Within BEEF-vdW on rescaled rev-vdW-DF2 geometries, Ti(0001) with one Ti atom 2.2 Å below the surface replaced by Sb (remark: the same calculation in rev-vdW-DF2 missed its lab check on pure metals; magnetic, but relaxed without spin) is found to have a formation energy of substitutional Sb at the Ti site relative to SbH₃(g) − 3/2 H₂(g) and Ti(s) of -2.14 eV.

Within rev-vdW-DF2, scission of surface-bound CHOH into surface-bound CH and OH on Ni(111) (remark: not checked against measurements) is found to have a reaction energy relative to isolated adsorbed species, without coadsorbate interactions of -0.78 eV.

Within r²SCAN+rVV10, the etch step (*O)2Si(OH)2 + H2O(g) + NH3(g) → (*O)Si(OH)3 + *OH + NH3(g) (H2O breaking the Si-O back bond, with NH3 as the proton's relay; once the site has reacted with 1 H2O) on low-cristobalite SiO₂(101) carrying 4.9 single silanol (≡Si–OH) sites per nm² (1.63 nm² cell) (remark: the saddle covers only a later part of the step; charges from the smooth valence density) is found to have a Bader charge of the reacting Si atom at the transition state of 3.23 e and a Bader charge of the reacting N atom at the transition state of -1.29 e.

Within HISS, an interstitial O2 molecule in amorphous In-Zn oxide (In:Zn = 1:5) (at a site beside a void where it rests at charge 0 as a triplet O2 molecule, with O bonded to Zn at 2.35 Å, Zn at 2.46 Å, and O bonded to Zn at 2.43 Å) (remark: a learned potential made the glass; not checked against measurements, and a related check on crystals missed; one site in one model) is found to have an effective electron–electron correlation energy U of 0.07 eV.

Within GGA-PBEsol, a single Ru adatom on Ru(0001) with a 3:1 Ru:Pd mixed surface layer (remark: the same calculation in r2SCAN+rVV10 missed its lab check on metal adatoms; the added element's arrangement is assumed) is found to have an adatom adsorption energy E_ads (gas-phase atom as zero, negative if bound) of -6.469 eV.

The reaction SiH2Cl2(g) → SiH2Cl* + Cl* (dissociative adsorption) at two bonded surface atoms (bare Si and bare Si) on otherwise H-terminated Si(110) (1.25 nm² cell) was studied in HSE06-D3(BJ)//r²SCAN+rVV10 with a ωB97M-V cluster correction (remark: r2SCAN+rVV10 missed its lab check on barriers), where its barrier height referenced to the adsorbed state equals 0.10 eV, its ΔETS with reactants at infinite separation as reference equals -0.40 eV, its ΔE‡_rev equals 1.95 eV and its overall reaction barrier, maximum energy rise from any state to a subsequent state equals 0.10 eV.

the gas-phase reaction Zr(SiMe3)(OMe)3 → Zr(OMe)3 + SiMe3 was studied in a collision-limit estimate on PBE0-D3(BJ) (remark: not checked against measurements), where its log10 of an upper bound on the high-pressure rate constant in s⁻¹ at 200 °C equals -7.1, its log10 of an upper bound on the high-pressure rate constant in s⁻¹ at 300 °C equals -2.5 and its log10 of an upper bound on the high-pressure rate constant in s⁻¹ at 400 °C equals 0.7.

gas-phase Cl⁺ formation via e⁻ + MnCl → Mn + Cl⁺ + 2e⁻ was studied in ωB97M-V//ωB97X-D3(BJ) (remark: not checked against measurements), where its thermochemical threshold at 0 K equals 16.32 eV.

One Ar atom in sp²-bonded amorphous BN (at one cell's bottleneck, in a ring of 8 B and 8 N atoms, centred 1.28 Å from the nearest atom of the undisturbed glass, closest contact Ar to B 2.43 Å) was studied in PBE0-D3(BJ) on r²SCAN+rVV10 geometries (remark: not checked against measurements; the glass is a bond-switching model; bonds of the glass change), where its permeation barrier (highest point on the lowest-barrier path through the glass, relative to the free gas) equals 3.27 eV and its diffusion energy barrier ΔE_diff (top of the easiest pathway through the glass, with the lowest-energy site as zero) equals 3.47 eV.

the Se + Kr system (two neutral atoms in free space) (lowest electronic state found, relative to the separate atoms) was studied in scalar-relativistic ωB97M-V (remark: not checked against measurements), where its two-body interaction energy at 2.2 Å separation equals 1.498 eV, its two-body interaction energy at 2.4 Å separation equals 1.052 eV, its two-body interaction energy at 2.6 Å separation equals 0.750 eV, its two-body interaction energy at 2.8 Å separation equals 0.353 eV, its two-body interaction energy at 3 Å separation equals 0.149 eV and its two-body interaction energy at 3.25 Å separation equals 0.033 eV.

Within GGA-PBEsol, the polar Pca2₁ phase of HfO₂ with 6.25 cat.% Ti ((001) film at -1% biaxial strain, one quasi-random Hf30Ti2O64 cell, uniform polarization reversal with the polar and spacer layers swapping roles) (remark: the same calculation in r2SCAN+rVV10 missed its lab check; real films switch at far lower fields) is found to have a forward intrinsic coercive field (maximum-slope estimate from the switching path) of 17.9 MV/cm and an intrinsic Ec from the steepest slope of the path (backward) of 18.7 MV/cm.

Within PBEsol ΔSCF on r²SCAN+rVV10 geometries, a surface Ru atom (bonded to 6 Al and 4 Ru, and to O of the adsorbate; 0.1 Å above the adsorbate-free surface's top heavy atom) beside intact adsorbed WOCl4 on bare RuAl(110) surface (coverage 1.00 per nm²) (remark: its lab check passed, but had no case like this; at best metastable, as a reacted form is lower) is found to have a Ru 3d5/2 binding energy shift relative to the substrate peak of 0.04 eV.

an isolated pair of neutral H and In atoms (lowest electronic state found, spin-unrestricted) was studied in scalar-relativistic PBE0 (remark: unlike r2SCAN's), where its 2M_S at R = 0.8 Å equals 0.00.

Within ωB97M-V without VV10//ωB97X-D3(BJ), gaseous Ta(NtBu)F2 (name: (tert-butylimido)difluorotantalum) is found to have a permanent dipole moment (PDM) of 0.84 D.

Within transition-state theory on optB88-vdW//r²SCAN+rVV10, MoOCl4 adsorbed on chlorinated monoclinic HfO₂(1̄11) surface with 2.3 terminal and 6.9 bridging Cl atoms per nm² (1.31 nm² cell, gas at 10 Pa) (remark: not checked against measurements; includes the strain of a crowded layer) is found to have a log10 θeq of the intact molecule at 250 °C, neglecting reactions of -6.9.

gaseous W(CO)(NH3) (name: ammine(carbonyl)tungsten) was studied in r²SCAN-D4//ωB97X-D3(BJ) (remark: the triplet is spin-contaminated, so the true gap may differ much), where its triplet energy relative to the quintet (without ZPE) equals 0.17 eV.

the gas-phase dissociative ionization e⁻ + ZnEtPh → ZnEt + Ph⁺ + 2 e⁻ was studied in PBE0-D3(BJ)//ωB97X-D3(BJ) (remark: not checked against measurements), where its thermochemical threshold at 0 K equals 11.58 eV.

Within r²SCAN on r²SCAN+rVV10 geometries, a vacuum-separated Hf₀.₅Zr₀.₅O₂ (112) slab containing 8 cation planes and constructed from the tetragonal structure (space group P42/nmc) (indexed on a 3.6 × 3.6 × 5.2 Å cell, Hf and Zr in alternate planes, with 1 × (O replaced by 2 Cl) on each face per 37 Å² cell) (remark: not checked against measurements; the film left that phase as it relaxed, and what it became depends on the search) is found to have a slab excess energy over the bulk crystal and isolated HCl and H₂O at 0 K, divided by the combined area of both faces of 0.382 J m⁻², a total energy referenced to the monoclinic (P21/c) bulk crystal and isolated HCl and H₂O at T = 0 K of 223.2 meV per cation and an absolute difference in E_vac between the top and bottom surfaces of 0.01 eV.

the homogeneous gas reaction in which MoO₂Cl₂ and SiH(CH₃)₃ swap ligands to yield MoH(O)₂Cl and SiCl(CH₃)₃ was studied in PBE0-D3(BJ)//ωB97X-D3(BJ) (remark: not checked against measurements), where its ΔH‡(298 K) relative to separated reactants on the singlet surface equals 67.8 kJ mol⁻¹.

Within r²SCAN+rVV10, a freestanding (100)-oriented antipolar Pbca ZrO₂ thin film with a thickness of 6 cation layers (indexed on a 10.1 × 5.3 × 5.1 Å cell, with 2 HCl taken up on each face per 27 Å² cell) (remark: not checked against measurements) is found to have a relative change in interlayer spacing from the bulk value for cation layers 1 and 2 (layer 1 at the surface, mean of the two faces) of -0.6 %, a relative change in interlayer spacing from the bulk value for cation layers 2 and 3 (layer 1 at the surface, mean of the two faces) of -0.1 % and a relative change in interlayer spacing from the bulk value for cation layers 3 and 4 (layer 1 at the surface, mean of the two faces) of 0.0 %.

Within RPBE, a •Si≡C_3 centre near the polar-face 4H-SiC/SiO₂ interface (0.8 Å into the 4H-SiC from interface 1, the Si face, (0001), of 4H-SiC against SiO2, total charge 0, reaction: Si• + HF → Si-F + H) (remark: one path at one site in one model; the released atom ends up bonded, not free; not checked against measurements) is found to have a ΔEIS vs. DB⁰ + HF(g) of 0.07 eV, an energy of the reaction-path end point relative to the neutral dangling bond and HF at infinite separation of -1.10 eV and a ΔE(∞), reactants and products each at infinite separation of 0.53 eV.

the reaction CH3NH* → CH3* + NH* on Si-terminated hexagonal MoSi2(10-11) was studied in harmonic transition-state theory on optB88-vdW//rev-vdW-DF2 (remark: the same calculation in rev-vdW-DF2 missed its lab check on barriers), where its lg(k_fwd/s⁻¹) at 200 °C equals -9.1, its lg(k_fwd/s⁻¹) at 300 °C equals -5.1, its lg(k_fwd/s⁻¹) at 400 °C equals -2.2 and its lg(k_rev/s⁻¹) at 300 °C, site-normalised, unit coverages equals -9.5.

the gas-phase reaction ReBr4 → ReBr3 + Br was studied in a collision-limit estimate on ωB97M(2)//PBE0-D3(BJ) (remark: not checked against measurements; a ground state's spin is unsure), where its log10 of an upper bound on the high-pressure rate constant in s⁻¹ at 200 °C equals -12.2, its log10 of an upper bound on the high-pressure rate constant in s⁻¹ at 300 °C equals -7.1 and its log10 of an upper bound on the high-pressure rate constant in s⁻¹ at 400 °C equals -3.5.

Within r²SCAN+rVV10//rev-vdW-DF2, H loss from Ta(NH₂)* to give Ta(NH)* and H* on the N-terminated (101̄1) facet of epsilon-TaN (remark: the same calculation in rev-vdW-DF2 missed its lab check) is found to have a forward barrier Ea,fwd, referenced to the adsorbed reactant of 1.01 eV.

Within BEEF-vdW on rev-vdW-DF2 geometries, an ordered monolayer of the phosphonic acid C4H11O3P (R-PO(OH)2 → RPO3* + H2, R = butyl) on bare TiN(100) surface (4.48 molecules per nm², 2 per cell) (remark: not checked against measurements) is found to have an energy of reaction per attached molecule starting from the unfunctionalised substrate and the gas (negative if downhill) of -2.42 eV and a bare-surface work function Φ0 of 3.14 eV.

Within HSE06 on r²SCAN geometries, a Ga atom (bonded to 5 O; 3.58 Å from the defect) at an O vacancy (charge +2; the missing O was bonded to 1 In and 2 Ga; nearest metals Ga at 2.4 Å, In at 2.5 Å, Ga at 2.9 Å, Ga at 2.9 Å and Ga at 3.3 Å) in a-InGaZnO (In:Ga:Zn = 1:4:1) (remark: such values missed their lab check; a learned potential made the glass) is found to have a ⁷¹Ga NMR quadrupolar coupling parameter C_Q of -24.4 MHz.

A complex of Sn on the Ga site and a Ga vacancy in wurtzite GaN (P6₃mc) (net spin 1 μB at charge -1 and 0 μB at charge -2) was studied in HISS (remark: such values missed their lab check), where its PL band width W(0 K) for electron capture by the -1 state equals 0.46 eV and its emission linewidth at 0 K for hole capture by the -2 charge state equals 0.44 eV.

Within ωB97M-V//ωB97X-D3(BJ), the polar dissociation of an isolated FSO₃H molecule to SO₂(OH)⁺ and F⁻ by electron impact (parent molecule: fluorosulfonic acid) (remark: not checked against measurements) is found to have a thermochemical threshold at 0 K of 10.77 eV.

Within rev-vdW-DF2//PBE0-D3(BJ), the gas-phase reaction W((CH3)3CN)2(N(CH3)2)2 → W((CH3)3CN)2(CH3NCH2) + HN(CH3)2 (remark: not checked against measurements; a species has a lower, rearranged form) is found to have a ΔHr(T = 298 K) of 254.8 kJ mol⁻¹.

the polar Pca2₁ phase of HfO₂ with 6.25 cat.% Ce ((111) film at -2% biaxial strain, one quasi-random Hf30Ce2O64 cell, uniform polarization reversal with oxygen crossing the cation planes, through Pbcm) was studied in DFT-LDA (remark: the same calculation in r2SCAN+rVV10 missed its lab check; real films switch at far lower fields), where its forward intrinsic coercive field (maximum-slope estimate from the switching path) equals 19.9 MV/cm and its intrinsic Ec from the steepest slope of the path (backward) equals 18.5 MV/cm.

Within optB88-vdW//rev-vdW-DF2, cyclo[C(CH₂CH₃)(SiCl₃)CHCHCHCH]* decomposition to adsorbed ethylcyclopentadienyl and SiCl₃* over Si-terminated NiSi₂(111) (remark: the same calculation in rev-vdW-DF2 missed its lab check) is found to have a forward barrier Ea,fwd, referenced to the adsorbed reactant of 1.43 eV and an ETS relative to the gas-phase reactant of 0.37 eV.

CHOH(a) → HCO(a) + H(a) on the Al-terminated (001) face of θ-CuAl₂ was studied in optB88-vdW//rev-vdW-DF2 (remark: not checked against measurements), where its reaction energy relative to isolated adsorbed species, without coadsorbate interactions equals -0.55 eV.